First-principles data

| Formula | Case | Functional | Remark | Stacking energy relative to AbA Bc [meV per unit cell] | Interlayer distance between facing atomic planes [angstrom] |
|---|---|---|---|---|---|
| bilayer of boron phosphide on MoSSe (S-Mo-Se from the bottom) in AbA Ab stacking | bottom-up stacking notation, uppercase anions, strained into a commensurate 1×1 cell | optB86b-vdW | not checked against measurements; sensitive to the choice of valence shells | 46.93 | 3.683 |